Calculated properties

ωB97M-V/C-PCM//B3LYP-D4 run on Si–O bond-breaking reaction between H2O and the organosilicate low-k model compound Si(CH3)2(OH)-OH in the aqueous phase, associative reaction in pure water with 3 more waters included explicitly (remark: this method missed its lab check; in ωB97M-V/SMD it lies below a neighboring minimum, so is no barrier from that side) finished: Gibbs free energy change from the isolated reactants to the second transition state (hydrogen transfer) at 25 °C = 126.7 kJ mol⁻¹, ΔG(separated reactants → H-transfer TS3) at 25 °C = 131.0 kJ mol⁻¹
r2SCAN-D4/SMD//B3LYP-D4 run on water attack on cluster-modeled InAs (In(OH)2(H2O)-AsH2) with In-As bond rupture in aqueous solution, hydrolyzed in pure water, 4 more waters included explicitly (remark: this method missed its lab check; in ωB97M-V/SMD it lies below a neighboring minimum, so is no barrier from that side; includes the metal's uptake of water; the metal may hold too few waters) finished: ΔG(isolated reactants → transition state 2) for cleavage of the In–As bond at 25 °C = 29.5 kJ mol⁻¹
PBE0-D3(BJ)/SMD//B3LYP-D4 run on wet-chemical scission of the titanium silicate model compound Ti(OH)3–OSi(OH)3 at its Ti–O linkage by HF combined with H3O⁺ in aqueous medium, explicit solvation by 3 extra waters, 1 molar etchant in preassociated form, bond from metal to entering group formed first (remark: this method missed its lab check; a structure keeps a stray imaginary mode; includes the metal's uptake of water; the metal may hold too few waters; forms with a further bridge, which can be much lower, were left out) finished: Gibbs free energy change from the isolated reactants to the second transition state (hydrogen transfer) at 25 °C = -26.4 kJ mol⁻¹
DLPNO-CCSD(T)/CBS//B3LYP-D4 plus ωB97M-V/SMD solvation run on aqueous SiF3-OSi(OH)3 + OH⁻ reaction (Si–O cleavage, SiO2 cluster model), extra explicit waters: 2, etchant: 1 M, mechanism: associative (remark: this method missed its lab check; in ωB97M-V/SMD it lies below a neighboring minimum, so is no barrier from that side) finished: Gibbs energy of the Si–O bond-forming transition state (TS2) at 25 °C measured from the reactants at infinite separation = -56.5 kJ mol⁻¹
r2SCAN-D4/SMD//B3LYP-D4 run on aqueous cleavage of the Ti-N bond of Ti(NH2)3-NHTi(NH2)3 (a cluster model of a nitrogen-rich nitride of Ti) by HF2⁻, plus 3 explicit H2O, etchant conc. 1 M, route beginning with attachment of the incoming group to the metal (remark: this method missed its lab check; no saddle was found, so a constrained structure stands in for it; includes the metal's uptake of water; the metal may hold too few waters; forms with a further bridge, which can be much lower, were left out) finished: ΔG(isolated reactants → transition state 2) for cleavage of the Ti–N bond at 25 °C = -338.8 kJ mol⁻¹
ωB97M-V/C-PCM//B3LYP-D4 run on aqueous cleavage of the In-O bond of In(OH)2(H2O)-OZn(OH)(H2O)2 (a cluster model of an oxide of In, Ga, Zn or Sn, such as IGZO or ITO) by H2O2 (keeping its O-O bond), plus 3 explicit H2O, etchant conc. 1 M, route beginning with attachment of the incoming group to the metal (remark: this method missed its lab check; in ωB97M-V/SMD it lies below a neighboring minimum, so is no barrier from that side; includes the metal's uptake of water; the metal may hold too few waters; forms with a further bridge, which can be much lower, were left out) finished: Gibbs free energy change from the isolated reactants to the second transition state (hydrogen transfer) at 25 °C = -26.6 kJ mol⁻¹
LC-ωPBE-D3(BJ)/SMD//B3LYP-D4 run on hydrolytic cleavage of the indium–phosphorus bond of the InP model compound In(OH)2(H2O)-PH2 by H3O⁺ in aqueous acid, microsolvated by 6 additional H2O, c(etchant) = 1 mol/L, bond hydrolysis (remark: this method missed its lab check; no saddle was found, so a constrained structure stands in for it; includes the metal's uptake of water; the metal may hold too few waters) finished: ΔG(isolated reactants → transition state 2) for cleavage of the In–P bond at 25 °C = -12.7 kJ mol⁻¹
ωB97M-V/C-PCM//B3LYP-D4 run on aqueous-phase oxidation of GaCl2(H2O)-NH2 (a model cluster for GaN) with Br2 at the Ga-N bond, stepwise oxidation mechanism, 3 additional explicit waters, etchant concentration 1 mol/L (remark: this method missed its lab check; the vibrations don't confirm a saddle; includes the metal's uptake of water; the metal may hold too few waters) finished: Gibbs free energy of TS2 (Br–Br bond cleavage) relative to the separated reactants at 25 °C = 48.3 kJ mol⁻¹, Gibbs free energy of the fourth transition state (Ga-N bond cleavage) relative to the separated reactants at 25 °C = 32.9 kJ mol⁻¹